{"formula": "cubic molybdenum", "sg": "Im-3m", "case": "free-standing 2.28 nm thick (111) film, thickness of 25 atomic planes", "xc": "PBEsol on rescaled r2SCAN geometries", "remark": "not checked against measurements", "E − E_bulk per atom at 0 K [eV/atom]": 0.284, "excess energy normalized by the nominal surface area at 0 K [J/m^2]": 3.35}
{"formula": "RhAl", "sg": "Pm-3m", "case": "free-standing 1.47 nm thick (110) film, 7 atomic layers", "xc": "DFT-r2SCAN", "remark": "not checked against measurements", "E − E_bulk per atom at 0 K [eV/atom]": 0.220, "excess energy normalized by the nominal surface area at 0 K [J/m^2]": 1.97}
{"formula": "cubic platinum", "sg": "Fm-3m", "case": "free-standing 1.81 nm thick (111) film, thickness of 8 atomic planes", "xc": "RPBE on rescaled PBEsol geometries", "remark": "not checked against measurements", "E − E_bulk per atom at 0 K [eV/atom]": 0.138, "excess energy normalized by the nominal surface area at 0 K [J/m^2]": 1.28}
{"formula": "cubic AlPt", "sg": "P213", "case": "free-standing 1.03 nm thick (110) film, 18 atomic planes, both surfaces truncated at the Al plane 0.65 Å above the next Al/Pt plane", "xc": "RPBE on rescaled r2SCAN geometries", "remark": "not checked against measurements", "E − E_bulk per atom at 0 K [eV/atom]": 0.280, "excess energy normalized by the nominal surface area at 0 K [J/m^2]": 1.56}
{"formula": "hexagonal tantalum mononitride", "sg": "P-6m2", "case": "free-standing 0.46 nm diameter [10-10] nanowire, 8 atoms per unit cell, composition Ta4N4", "xc": "PBEsol on rescaled r2SCAN geometries", "remark": "not checked against measurements; partly reconstructed from the ideal cut", "E − E_bulk per atom at 0 K [eV/atom]": 1.779, "excess energy normalized by the nominal surface area at 0 K [J/m^2]": 3.10}
{"formula": "cubic zirconium mononitride", "sg": "Fm-3m", "case": "free-standing 1.19 nm thick (111) film, 9 atomic planes, top and bottom surfaces terminated by zirconium", "xc": "PBEsol on rescaled r2SCAN geometries", "remark": "not checked against measurements", "energy per atom relative to the bulk crystal at 0 K (excess atoms referenced to Zr metal) [eV/atom]": 0.243, "E_excess/A_nominal at 0 K (surplus atoms vs. metallic Zr) [J/m^2]": 1.96}
{"formula": "Al3Sc", "sg": "Pm-3m", "case": "free-standing 0.47 nm thick (111) film, 2 atomic layers", "xc": "DFT-r2SCAN", "remark": "not checked against measurements", "E − E_bulk per atom at 0 K [eV/atom]": 0.636, "excess energy normalized by the nominal surface area at 0 K [J/m^2]": 1.41}
{"formula": "cubic aluminium", "sg": "Fm-3m", "case": "free-standing 2.1 nm diameter [111] nanowire, 151 atoms per unit cell", "xc": "PBEsol on rescaled r2SCAN geometries", "remark": "not checked against measurements", "E − E_bulk per atom at 0 K [eV/atom]": 0.226, "excess energy normalized by the nominal surface area at 0 K [J/m^2]": 1.18}
{"formula": "tetragonal copper dialuminide", "sg": "I4/mcm", "case": "free-standing 1.7 nm thick (100) film, atomic layers: 17, termination: Al on both faces, as-cut spacing to next Al layer: 1.09 Å", "xc": "RPBE on rescaled r2SCAN geometries", "remark": "not checked against measurements", "energy per atom relative to the bulk crystal at 0 K (excess atoms referenced to Al metal) [eV/atom]": 0.117, "E_excess/A_nominal at 0 K (surplus atoms vs. metallic Al) [J/m^2]": 1.07}
{"formula": "orthorhombic AlCu3", "sg": "Pmmn", "case": "free-standing 0.21 nm thick (100) film, a < b, 1 atomic layer thick", "xc": "RPBE on rescaled r2SCAN geometries", "remark": "not checked against measurements", "E − E_bulk per atom at 0 K [eV/atom]": 0.701, "excess energy normalized by the nominal surface area at 0 K [J/m^2]": 0.93}
{"formula": "RhSi", "sg": "P213", "case": "free-standing 0.46 nm diameter [100] nanowire, 6 atoms per repeat, as Rh3Si3", "xc": "RPBE on rescaled r2SCAN geometries", "remark": "not checked against measurements; partly reconstructed from the ideal cut", "E − E_bulk per atom at 0 K [eV/atom]": 1.070, "excess energy normalized by the nominal surface area at 0 K [J/m^2]": 1.49}
{"formula": "cubic wolfram", "sg": "Im-3m", "case": "free-standing 4.04 nm thick (110) film, thickness of 18 atomic planes", "xc": "PBEsol on rescaled r2SCAN geometries", "remark": "not checked against measurements", "E − E_bulk per atom at 0 K [eV/atom]": 0.175, "excess energy normalized by the nominal surface area at 0 K [J/m^2]": 3.58}